DFT results

1. LaScN2 [Cmmm]: HSEsol+SOC computed E_g 0.2 eV
2. cubic Bi3Cu4Ag4Sb [P-43m]: r²SCAN+rVV10 computed E_g 0.0 eV
3. tetragonal Ni4VNb3 [I4mm]: r²SCAN computed E_g 0.0 eV
4. trigonal K2H2IBr3 [P3m1]: HSE06 computed E_g 5.1 eV
5. monoclinic Sn2Cu2Eu [C2/m], on the lattice of CaCu2Sn2: HSE06 computed E_g 0.0 eV
6. SrZnAsI [R-3m], on the lattice of CaZnAsI: r²SCAN0 computed E_g 2.4 eV
7. A15 columbium: HISS computed E_g 0.0 eV; vs lab value: Nb (phase not stated): band gap = 0 eV (a metal, no gap)
8. hexagonal Pd2La2GeAs [P-6m2], at 4 GPa: HSEsol+SOC computed E_g 0.0 eV